Calculated properties

[DFT-r2SCAN] amorphous indium gallium oxide with an atomic In:Ga ratio of 2:1, O atom (bonded to 3 In and 1 Ga; 2.40 Å from the defect) at interstitial H (charge -1; as a hydroxyl; nearest metals In at 2.5 Å, In at 2.6 Å, In at 2.7 Å, Ga at 2.8 Å and Ga at 3.1 Å) (remark: such values missed their lab check; a learned potential made the glass; metals trap two of the electrons, and in HSE06 such forms are almost never as stable as charge +1; includes a lasting rearrangement of the glass): quadrupole coupling C_Q of ¹⁷O = -2.32 MHz, field-gradient asymmetry η = 0.52
[DFT-r2SCAN] amorphous In-Ga oxide (In:Ga = 1:1), O atom (bonded to 2 In and 1 Ga; 2.74 Å from the defect) at an O vacancy with one H 4.3 Å away (charge -1; as H on metal; the missing O was bonded to 1 In and 2 Ga; the metals nearest to the vacant site are Ga at 1.6 Å, Ga at 1.7 Å, In at 1.8 Å, Ga at 2.7 Å and Ga at 4.2 Å) (remark: such values missed their lab check; a learned potential made the glass; metals trap two of the electrons, and in HSE06 such forms are almost never as stable as charge +1): quadrupole coupling C_Q of ¹⁷O = 4.37 MHz, field-gradient asymmetry η = 0.77